HfNbZn2 (#225) | rSCAN | volume per atom 16.8 Å³ per atom
SbN9 (#148), at 6 GPa | ωB97X | calculated min. direct gap 7.316 eV
CsAuTeSe2 (#15) | PBEsol+D3(BJ) (remark: doubtful: the gap is so narrow that the bands may be inverted) | CBM effective mass 0.15 m_0
YAgSeS (#156), -0.5% biaxial strain in the (0001) plane | DFT-r2SCAN | E(ε) − E(0) 0.401 meV/atom | mean in-plane stress σ∥ (positive = tensile) -0.518 GPa
Ni5PdCu2 (#139) | WC (remark: doubtful: it includes the strain energy of another functional's geometry) | E_f 0.06 eV atom⁻¹
BaCaAgBi (#216) | TM | calculated electronic band gap 0.00 eV
Sr2PdAg (#123) | PET-OMAD-S (machine-learned potential) | bulk modulus 39 GPa
Mg4Sn3GeN8 (#1) | DFT-PBEsol | directional harmonic mean hole mass ⟨1/mh*⟩⁻¹ 0.458 m_0 | Hill-averaged shear modulus GH 65.47 GPa | E_VRH 168.7 GPa | highest Γ-point phonon frequency of the simulation cell 692.9 cm⁻¹ | ΔH_mix relative to MgGeN2 (Pna21) and MgSnN2 (Pna21) 8.551 meV/atom | ν (Hill average) 0.288
ZrHfMo (P3m1) | DFT-HSE06 | mean density of states in a window of roughly ±0.2 eV centred on EF 0.658 states/eV per atom
NbWGe2Si2 (#12) | DFT-r2SCAN | E_f -0.19 eV atom⁻¹
thortveitite-type indium pyrosilicate, +2% uniaxial strain along [001], other dimensions held | DFT-PBEsol | calculated electronic band gap 2.74 eV
Ca2Ag3La (#123) | SevenNet-0 (machine-learned potential) | elastic constant C44 15.22 GPa | ν (Hill average) 0.343 | longitudinal wave velocity of the polycrystalline aggregate 3.216 km/s | polycrystalline transverse sound velocity 1.571 km/s | ΘD (elastic) 176.0 K
Sr2TeBr2 (#166), +2.25% uniaxial strain along [0001], other dimensions held | HSE06+D3 | mean nearest-neighbour (NN) spacing 3.125 angstrom | minimum distance from Te to its nearest neighbors 3.332 angstrom | maximum first-shell Te–neighbour separation r_max 3.332 angstrom
trinickel carbide (#167) | PET-OMAD-S (machine-learned potential) (remark: without LO-TO splitting) | highest-frequency Γ mode without LO–TO splitting 707 cm⁻¹
Bi3S3Se2 (#139) | SCAN+rVV10 (remark: doubtful: it includes the strain energy of another functional's geometry) | E_f 0.01 eV atom⁻¹
TiIrAg2 (#123) | r2SCAN+SOC | magnetic moment 0.20 μB/atom
ZrTiMoN3 (#149) | DFT-PBEsol | bulk modulus 297 GPa
MgIn2SnAs4 (#121) | PBEsol+D3(BJ) (remark: doubtful: the gap is so narrow that the bands may be inverted) | CBM effective mass 0.03 m_0
V2Al (#139) | DFT-PBEsol | ΘD (elastic) 601.9 K
NbNiCo4 (#216), on the lattice of NbRhCo4 | TM | mean density of states in a window of roughly ±0.2 eV centred on EF 1.443 states/eV per atom | spin polarization around the Fermi energy -67.91 % | highest spin magnetic moment among all atomic sites 1.419 μ_B
SnSiGe4N8 (#6) | DFT-r2SCAN | mean clamped-ion dielectric constant 4.876 | polarization-averaged long-wavelength refractive index 2.208
SrCa2In3Bi6 (#12) | DFT-HSE06 | calculated electronic band gap 0.00 eV
TaTi5C3 (#146) | DFT-HSE06 (remark: doubtful: it includes the strain energy of another functional's geometry) | E_f -0.74 eV atom⁻¹
MgAl2B6 (#166) | rSCAN | mean density of states in a window of roughly ±0.4 eV centred on EF 0.090 states/eV per atom